DFT results

Q: What does MACE-MPA-0 (machine-learned potential) give for InRhNbLi in F$\bar{4}$3m (lattice parameters set to LiNbRhAl values)?
A: The shear modulus (VRH average) is 100.5 GPa, the VRH-averaged elastic modulus E is 265.3 GPa, the elastic stiffness constant C$_{11}$ is 339.6 GPa, the elastic stiffness constant C$_{12}$ is 199.4 GPa, the elastic stiffness constant C$_{44}$ is 127.9 GPa and the Poisson's ratio from the Hill-averaged bulk and shear moduli is 0.320.

Q: What does vdW-DF3-opt2 give for C$_{16}$H$_{12}$O$_2$Se$_9$ in P$\bar{1}$ (lattice parameters set to C$_{16}$H$_{12}$O$_2$S$_9$ values) (remark: doubtful: the cell isn't fully relaxed)?
A: The electron effective mass is 5.64 m_e.